Computed values

Pt(CH<sub>2</sub>)(CH<sub>3</sub>)(CO)<sub>2</sub>* → Pt(CH<sub>3</sub>)(CO)<sub>2</sub>* + CH<sub>2</sub>* step on the Si-terminated PtSi(011) surface, indexed with b < a < c; harmonic transition-state theory on optB88-vdW//rev-vdW-DF2 (remark: the same calculation in rev-vdW-DF2 missed its lab check on barriers); log10 of the forward rate constant in s⁻¹ (200 °C): 7.1; log10 of the forward rate constant in s⁻¹ (300 °C): 8.2; log10 of the forward rate constant in s⁻¹ (400 °C): 9.0; log10 of the backward rate constant in s⁻¹ (300 °C, per site at unit coverages): 10.8
single gas-phase pair of neutral B and Ta atoms, minimum-energy electronic state among those found; scalar-relativistic r2SCAN; highest occupied orbital energy (1.6 Å apart): -4.76 eV; highest occupied orbital energy (1.8 Å apart): -4.56 eV
boron nitride (space group F-43m, no. 216), Shockley partial of 30° character, Burgers vector 1/6⟨112⟩, line along ⟨110⟩, glide plane (111), core structure: shuffle set, without the glide set's core column, dipole array with cores 12 Å apart; HSE06 on r2SCAN geometries (remark: not checked against measurements); line energy (core, elastic and stacking fault parts, mean of the B and N cores): 2.531 eV/Å
hydrogen-doped SnO<sub>2</sub> (P42/mnm) with [H_O] = 5.7×10²⁰ cm⁻³ (1.04% of that sublattice), neutral dopants in a periodic supercell, undoped r2SCAN lattice parameters, without SOC; r2SCAN (remark: the same calculation in HSE06 missed its lab check); computed change in the band gap on doping (between the host-like band edges): 0.126 eV
bare monoclinic ZrO2(-111), Xe atom (bonded to Zr of the surface) of reacted XeF2 (split into Xe (on Zr) and 2 × F (on Zr)), coverage 0.75 per nm²; PBEsol ΔSCF on r2SCAN+rVV10 geometries (remark: not checked against measurements; other products may be lower); core-level Xe 3d5/2 binding-energy shift (relative to Xe bonded to 2 F in gaseous XeF2): -3.81 eV
copper at the (11-23)[1-100] symmetric tilt grain boundary in hcp ruthenium, area per solute atom of 0.83 nm²; r2SCAN (remark: this method missed its lab check); segregation energy from a substitutional site in bulk Ru (negative if bound) (most stable site): -0.69 eV
gas-phase reaction Ge(NEt2)4 + HF → GeF(NEt2)3 + HNEt2; ωB97M-V//PBE0-D3(BJ) (remark: not checked against measurements; the reactants first form a complex; the barrier from the reactants' complex may be much higher); activation enthalpy at 298 K (one step, from separated reactants): -3.4 kJ/mol; Gibbs energy of activation at 298 K and 1 bar (one step, from separated reactants): 47 kJ/mol; Gibbs energy of activation at 500 K and 1 bar (one step, from separated reactants): 80 kJ/mol; Gibbs energy of activation at 700 K and 1 bar (one step, from separated reactants): 113 kJ/mol
Gd,Ga-codoped polar orthorhombic (Pca2_1) Hf<sub>0.5</sub>Zr<sub>0.5</sub>O<sub>2</sub> with Gd on 3.12% and Ga on 3.12% of the cation sites and compensating vacancies on 1.56% of the O sites, stress-free boundary conditions, one quasirandom Hf<sub>15</sub>Zr<sub>15</sub>GdGaO<sub>63</sub> simulation cell, whole-cell polarization switching that swaps polar and spacer layers; LDA (remark: not checked against measurements); switching barrier: 38.8 meV per formula unit; energy of the reversed state relative to the start, with the dopants left in place: 14.6 meV per formula unit; spontaneous polarization (half the charge switched along c): 50.6 μC/cm²
t-ZrO<sub>2</sub> (P42/nmc) with 3.12% N on the anion sites and 1.56% compensating O vacancies (per O site), sharing the in-plane lattice of the polar phase's (001) film at +2% biaxial strain, in the orientation where its own energy is lowest, Zr<sub>32</sub>O<sub>61</sub>N<sub>2</sub> computational cell; r2SCAN+rVV10 (remark: this method missed its lab check; the tetragonal cell is distorted, and is tetragonal only on average); mean static permittivity (at fixed strain): 19.1; static permittivity normal to the film (at fixed strain, with its fourfold axis in the film's plane): 20.8; lowest principal static permittivity (at fixed strain): 15.2; middle principal static permittivity (at fixed strain): 20.6; highest principal static permittivity (at fixed strain): 21.4
monoclinic HfO<sub>2</sub>(001) film on an amorphous SiO<sub>2</sub> substrate, O atom (bonded to 2 Si at 1.63 Å with an angle of 135°; 4.8 Å from the defect's centre; 4.0 Å into the amorphous SiO2 from the interface) at an O vacancy (charge 0; 3.5 Å into the amorphous SiO2 from the interface) in a stack; PBEsol ΔSCF on HSE06 geometries (remark: atoms' shifts narrowly missed their lab check; one small model of the interface); core-level O 1s binding-energy shift (relative to the same atom without the defect): -0.06 eV; initial-state part of the O 1s shift (relative to the same atom without the defect): -0.06 eV; final-state (screening) part of the O 1s shift (relative to the same atom without the defect): 0.00 eV
Mo(110): cyclo[CCHCH(O)CHCHCH]* → cyclo[CCCH(O)CHCHCH]* + H*; r2SCAN+rVV10//rev-vdW-DF2 (remark: the same calculation in rev-vdW-DF2 missed its lab check); activation barrier from the adsorbed reactant: 1.14 eV
B(ads) as an atomic adsorbate on Si-terminated TaSi<sub>2</sub>(10-12); rev-vdW-DF2; net Bader charge on the adsorbate: -1.74 e; work function change on adsorption (one adsorbate per 1.53 nm²): -0.09 eV; highest harmonic wavenumber of the adsorbate: 623 cm-1